Task: estimate the PBEsol ΔSCF on r2SCAN+rVV10 geometries result for a Si atom (in Cl3Si; bonded to 3 Cl, and to O of the surface) of the adsorbed product of the step Si2Cl6 → SiCl3* + SiCl3* (SiCl3 = trichlorosilyl) on pristine wurtzite ZnO(10-10) (at a coverage of 0.75/nm²) (remark: not checked against measurements; the product may have lower forms).
Answer: Si 2p3/2 core-level shift with respect to Si bound to 3 Cl and another Si in gaseous Si2Cl6 -0.66 eV